Computed values

[r2SCAN+rVV10//rev-vdW-DF2] reaction Si3H8* → SiH3SiH2* + SiH3* on Si-terminated NiSi2(111) whose surface already holds 5.2 CH2CHCH2 per nm², A = 1.15 nm² (remark: the same calculation in rev-vdW-DF2 missed its lab check on clean surfaces' barriers; the surface itself rearranges; the layer rearranges into a higher form than its reference, and a lower one may exist; the layer has a lower arrangement that the search missed; the search may have missed a lower arrangement of the layer; no saddle, and the path may rise further): energy of the highest point on the proposed reaction path with respect to the isolated adsorbed products = 2.90 eV
[r2SCAN+rVV10//rev-vdW-DF2] reaction Si3H8* → SiH3SiH2* + SiH3* on Ni/Si-terminated NiSi(111) precovered with 1.9 Me-amd per nm², 1.54 nm² cell, Me-amd: N,N'-dimethylacetamidinate (remark: the same calculation in rev-vdW-DF2 missed its lab check on clean surfaces' barriers; the layer rearranges into a higher form than its reference, and a lower one may exist; the search may have missed a lower arrangement of the layer; the barrier may be far too high, as the top wasn't joined to the reactant; no saddle, as the path falls straight to the products): energy of the highest point on the proposed reaction path with respect to the isolated adsorbed products = 1.84 eV, barrier along the proposed path, relative to the gas-phase reactant = 0.17 eV